First-principles data

Calculations on Ba₅CAs₂ [#88] with r2SCAN (remark: the magnetic order is undecided) yield a net spin moment of 0.03 μ_B/atom.
Calculations on Ag₅Ni₃Cs [#143] with r2SCAN (remark: the magnetic order is undecided) yield a net spin moment of 0.25 μ_B/atom.
Calculations on Mn2Ti3N5 [I4/mmm] with r2SCAN yield a net spin moment of 0.00 μ_B/atom.
Calculations on Sn2C [P-3m1] with r2SCAN (remark: the magnetic order is undecided) yield a net spin moment of 0.00 μ_B/atom.